At the r2SCAN+rVV10 level, the (21-30) surface of Pd2Er6Si (space group No. 189) shows a surface energy γ of 1.28 J/m².

At the DFT-r2SCAN level, the (0001) surface of Tl4V2O7 (space group P-3m1) shows a surface energy γ of 0.21 J/m².

According to r2SCAN+rVV10, the (103) surface of CuGeSbTe (space group P-421m) has a surface energy γ of 0.59 J/m².

According to DFT-r2SCAN, the (102) surface of GaIr4Fe2Li (space group No. 141) has a surface energy γ of 2.35 J/m².

According to DFT-r2SCAN, the (112) surface of RuSc3C4 (space group No. 71) has a surface energy γ of 1.69 J/m².

At the DFT-r2SCAN level, the (11-20) surface of RuZrB (space group No. 189) shows a surface energy γ of 3.00 J/m².

At the DFT-r2SCAN level, the (115) surface of Ga3Ta2Ge (space group No. 38) shows a surface energy γ of 1.72 J/m².

At the DFT-r2SCAN level, the (10-12) surface of Ba3Ti14N21 (space group P3) shows a surface energy γ of 1.13 J/m².

According to DFT-r2SCAN, the (110) surface of Pd16B3 (space group C2/c) has a surface energy γ of 1.73 J/m².

According to r2SCAN+rVV10, the (010) surface of AlV2O6F·2H2O (space group C2/m) has a surface energy γ of 0.68 J/m².

At the DFT-r2SCAN level, the (010) surface of Al3RuGe2 (space group No. 60) shows a surface energy γ of 1.41 J/m².

At the DFT-r2SCAN level, the (40-1) surface of Zr2ON2 (space group No. 12) shows a surface energy γ of 1.36 J/m².

According to DFT-r2SCAN, the (11-22) surface of hP16-WB3 has a surface energy γ of 2.96 J/m².

At the DFT-r2SCAN level, the (100) surface of Zr15Hf4ScLiO39 (space group No. 1) shows a surface energy γ of 1.33 J/m².

According to DFT-r2SCAN, the (311) surface of ReDyK2O6 (space group No. 225) has a surface energy γ of 1.21 J/m².

At the DFT-r2SCAN level, the (001) surface of Cs2C14Te3 (space group No. 1) shows a surface energy γ of 0.03 J/m².